Simulation summary

formula	symmetry	system	functional	remark	E_surf [J m-2]
orthorhombic KTl2Br3(010) surface	Immm	9.8 Å film	r²SCAN	-	0.12
cubic CsVCl6(110) surface	F-43m	10.6 Å film	BEEF-vdW	doubtful: it includes the strain energy of another functional's geometry	0.10
monoclinic Sc2Ni2Si(010) surface	C2/c	10.0 Å film	vdW-DF3-opt2	doubtful: it includes the strain energy of another functional's geometry	1.91
Pt6Ge3Si	Amm2	(010) surface, 3.5 Å film	GGA-PBEsol	-	1.00
tetragonal Ta5Mo4Co(110) surface	P4/mmm	9.0 Å film	r²SCAN	-	2.76
monoclinic Pb2PdCl6(001) surface	P2_1/c	12.1 Å film	r2SCAN+rVV10	doubtful: it includes the strain energy of another functional's geometry	0.30
rhombohedral Ta2NbWC4(11-20) surface	R3m	6.2 Å film	GGA-PBEsol	-	3.27
SrNbIr	P4/nmm	(100) surface, 9.1 Å film	r²SCAN	-	1.40